* α-cristobalite SiO2(101) with 4.9 single silanols per nm², Cl atom (in Cl3H2MoO2; bonded to Mo; one of 3 alike) of the adsorbed product of the step O-MoOCl3* + H2O → O-MoCl3(OH)2* (earlier: MoOCl4 binds at O-H and loses Cl as HCl), coverage 0.61 per nm²: r2SCAN on r2SCAN+rVV10 geometries (remark: the product may have lower forms) ground-state Bader charge of Cl -0.42 e, Bader charge on core-ionised Cl, counting the hole's positive charge 0.11 e, increase in the adsorbate's Bader electron population with the core hole (an overestimate of the charge transfer) 0.17, spread of initial-state Cl 2p3/2 binding-energy shifts over like sites (maximum minus minimum) 0.15 eV
* dimerized Si(100) (2×1) with a monolayer of Cl, one on each dimer atom, Cl atom (bonded to Si of the surface; Cl-surface Si 2.08 Å) of reacted Cl2 (split into 2 × Cl (on Si)), 0.85 nm⁻² coverage: r2SCAN on r2SCAN+rVV10 geometries (remark: other products may be lower) ground-state Bader charge of Cl -0.71 e, Bader charge on core-ionised Cl, counting the hole's positive charge -0.02 e, increase in the adsorbate's Bader electron population with the core hole (an overestimate of the charge transfer) 0.30
* bare monoclinic-phase HfO2 (-111) substrate, Cl atom (bonded to Hf of the surface) of the adsorbed product of the step HfCl3* → HfCl2* + Cl* (earlier: HfCl4 dissociates at its bond to Cl), 0.76 nm⁻² coverage: r2SCAN on r2SCAN+rVV10 geometries (remark: the product may have lower forms) ground-state Bader charge of Cl -0.64 e, Bader charge on core-ionised Cl, counting the hole's positive charge 0.08 e, increase in the adsorbate's Bader electron population with the core hole (an overestimate of the charge transfer) 0.22
* hydroxylated α-Al2O3(0001), with 15.3 bridging OH per nm², Cl atom (in Cl2Zr; bonded to Zr; accepting an H bond from O) of the adsorbed product of the step O-H* + O-ZrCl3* → (O)2ZrCl2* + HCl (earlier: ZrCl4 binds at O-H and loses Cl as HCl), coverage 0.73 per nm²: r2SCAN on r2SCAN+rVV10 geometries (remark: the product may have lower forms) ground-state Bader charge of Cl -0.73 e, Bader charge on core-ionised Cl, counting the hole's positive charge 0.04 e, increase in the adsorbate's Bader electron population with the core hole (an overestimate of the charge transfer) 0.23